{"formula": "V2CGe", "sg": "R-3m", "xc": "SG4", "cell volume per atom [Å3/atom]": 11.8}
{"formula": "cubic ZnTiF₆", "sg": "#225", "xc": "SevenNet-0+D3(BJ) (machine-learned potential)", "polycrystalline longitudinal sound velocity [km s⁻¹]": 6.305, "transverse elastic wave velocity in the polycrystal [km s⁻¹]": 3.140, "elastic Debye temperature θD [K]": 425.1}
{"formula": "hexagonal Ca₃GaAsO₃", "sg": "#194", "xc": "DFT-LDA", "formation energy from the elements [eV/atom]": -2.07}
{"formula": "orthorhombic SrCaPt₂Ga", "sg": "#44", "case": "-0.5% (010) biaxial strain", "xc": "DFT (PBEsol)", "DOS near EF (about ±0.2 eV) [states/eV per atom]": 0.400, "strain-induced change in total energy [meV atom⁻¹]": 0.522, "average in-plane normal stress (+ tensile, − compressive) [GPa]": -0.741}
{"formula": "NaGdSe2", "sg": "R-3m", "case": "-0.8% biaxial strain in the (0001) plane", "xc": "DFT (PBEsol)", "remark": "without LO-TO splitting", "highest Γ-point phonon frequency [cm^-1]": 184}
{"formula": "monoclinic ordered Sn₀.₅Ge₀.₅S₀.₅Te₀.₂₅Se₀.₂₅", "sg": "#6", "xc": "r2SCAN+rVV10", "remark": "without LO-TO splitting", "highest Γ-point phonon frequency [cm^-1]": 271}
{"formula": "monoclinic CsKAuP", "sg": "#11", "xc": "DFT (PBEsol)", "calculated energy gap [eV]": 0.77}
{"formula": "hexagonal BaNi₃Cu₂", "sg": "#191", "xc": "r2SCAN meta-GGA", "intrinsic resistivity at 300 K [μΩ·cm]": 23.4}